Formula & Space group & System & Theory & Remark & Result \\
\hline
(0001)-oriented hcp Al surface & P6$_{3}$/mmc & - & RPBE & - & oxygen adsorption energy calculated with the RPBE functional -1.631 eV \\
Th8MgC5 & C2/m & (20-1) surface & RPBE & - & oxygen adsorption energy calculated with the RPBE functional -2.711 eV \\
(31$\bar{1}$)-oriented Au$_{5}$ZnGa surface & Cm & slab: large & RPBE & relaxed again to a b axis 8% longer than its try's & oxygen adsorption energy calculated with the RPBE functional 0.842 eV; RPBE-calculated adsorption energy E$_{ads}$ for OOH 3.59 eV; RPBE adsorption energy difference ΔE_O − ΔE_OOH -2.75 eV \\
(11$\bar{2}$0)-oriented Fe$_{6}$AlGe surface & R$\bar{3}$m & slab: large & RPBE & - & oxygen adsorption energy calculated with the RPBE functional -0.569 eV \\
Co10GaB3 & Fm-3m & (110) surface, slab: large & RPBE & - & oxygen adsorption energy calculated with the RPBE functional -0.81 eV \\
Mo5GeB2 & I4/mcm & (110) surface, slab: large & RPBE & - & oxygen adsorption energy calculated with the RPBE functional -1.544 eV \\
(112)-oriented YPt$_{2}$Si$_{2}$ surface & P4/nmm & slab: large & RPBE & - & oxygen adsorption energy calculated with the RPBE functional -1.17 eV \\
(01$\bar{1}$2)-oriented TiVO$_{3}$ surface & R$\bar{3}$ & - & RPBE & - & oxygen adsorption energy calculated with the RPBE functional -0.81 eV; chlorine adsorption energy calculated with the RPBE functional -1.40 eV; oxygen adsorption energy minus chlorine adsorption energy calculated with the RPBE functional 0.59 eV \\
(11$\bar{2}$0)-oriented ZnGa$_{4}$As$_{4}$S surface & R3m & - & RPBE & relaxed again to a volume 9% larger than its try's & oxygen adsorption energy calculated with the RPBE functional 0.91 eV \\
TiIrSi & Pnma & - & RPBE & - & oxygen adsorption energy calculated with the RPBE functional -1.814 eV; RPBE-calculated adsorption energy E$_{ads}$ for OOH 2.46 eV \\
(0001)-oriented PdTe$_{2}$ surface & P$\bar{3}$m1 & - & RPBE & - & oxygen adsorption energy calculated with the RPBE functional 1.909 eV; RPBE-calculated adsorption energy E$_{ads}$ for OOH 4.32 eV; RPBE adsorption energy difference ΔE_O − ΔE_OOH -2.41 eV \\
Mn2CoGe & Imm2 & (112) surface & RPBE & relaxed again into space group I-4m2 & oxygen adsorption energy calculated with the RPBE functional -0.558 eV \\
Co4RuAl & C2/m & (11-2) surface & RPBE & - & oxygen adsorption energy calculated with the RPBE functional -0.243 eV \\
PdIn2 & Fm-3m & (111) surface & RPBE & relaxed again to a volume 9% larger than its try's & oxygen adsorption energy calculated with the RPBE functional 1.46 eV; RPBE-calculated adsorption energy E$_{ads}$ for CO -0.27 eV; RPBE adsorption energy difference ΔE_O − ΔE_CO 1.725 eV \\
Nb & Im-3m & (321) surface, slab: large & RPBE & - & oxygen adsorption energy calculated with the RPBE functional -2.056 eV \\
(110)-oriented ordered In$_{0.75}$Ga$_{0.25}$Bi surface & P$\bar{4}$3m & - & RPBE & relaxed again to a volume 11% larger than its try's & oxygen adsorption energy calculated with the RPBE functional 0.69 eV; RPBE-calculated adsorption energy E$_{ads}$ for CO -0.07 eV; RPBE adsorption energy difference ΔE_O − ΔE_CO 0.77 eV \\